formula & space group & case & measured & functional & remark & result \\
\hline
Ni$_3$Pt$_4$CoSi$_4$ & Pm, monoclinic & ε$_{biax}$ = +3% in the (001) plane & - & DFT (LDA) & - & mean density of states in a window of roughly ±0.4 eV centred on E$_F$ 0.364 states/eV per atom \\
Sn$_7$Ni$_2$La$_3$ & Cmmm, orthorhombic & uniaxial [010] strain of -2.4% & - & DFT-r2SCAN & - & mean density of states in a window of roughly ±0.4 eV centred on E$_F$ 0.402 states/eV per atom; uniaxial tensile stress (negative in compression) -2.933 GPa \\
MgCd$_2$S$_2$Se & Imm2, orthorhombic & - & - & GLLB-SC & - & conduction-band effective mass 0.21 m_0 \\
ordered Hg$_{0.75}$Zn$_{0.25}$Se & Amm2, orthorhombic & - & - & SOGGA11 & - & G$_H$ 17.49 GPa; aggregate Young's modulus Y (VRH) 45.34 GPa; Poisson's ratio ν$_H$ in the Hill approximation 0.296; longitudinal acoustic velocity (polycrystalline average) 3.000 km s⁻¹; isotropic aggregate V$_S$ 1.615 km s⁻¹ \\
Mo$_6$TaNb$_2$ & C2/m, monoclinic & uniaxial [100] strain of -3% & - & MS2 & - & mean density of states in a window of roughly ±0.2 eV centred on E$_F$ 0.501 states/eV per atom \\
PbSn$_4$Se$_5$ & I4/m, tetragonal & uniaxial [100] strain of +2.4% & - & DFT-HSE06 & - & theoretical VBM–CBM gap 0.0 eV \\
ZrScNO$_2$ & I2$_1$2$_1$2$_1$, orthorhombic & - & - & DFT-r2SCAN & doubtful: two programs disagree under PBEsol & enthalpy of formation -3.0 eV/atom \\
Xe & Im$\bar{3}$m, cubic & pressure: 1.5 GPa & Xe (solid, Fm-3m) at ambient pressure: refractive index = 1.49 (at 488 nm, 60 K) & r2SCAN+D3(BJ) & - & E$_{onset}$ (α = 10 μm⁻¹) 7.869 eV; R at 589 nm 6.323 %; n at 589 nm 1.672; k at 589 nm 0.000; n at 193 nm 1.966; k at 193 nm 0.000 \\